Simulation summary

With PBEsol, we obtain for tetragonal AgAlGeS4 (space group #82) a V/N of 21.3 Å³ per atom.

Calculations on hexagonal BaPt2Zn3 (space group #191) with LDA yield an enthalpy of formation of -0.52 eV/atom.

With r²SCAN, we obtain for orthorhombic CsZn2GaSe4 (space group #23) a min. optical phonon freq. at Γ (imag. as negative) of -34.96 cm⁻¹, an ε∞ (isotropic average) of 4.731 and an orientationally averaged refractive index in the long-wavelength limit of 2.175.

Calculations on Fe2SnGe (space group P4/mmm) with PET-OMat-S (machine-learned potential) yield an incompressibility of 142 GPa.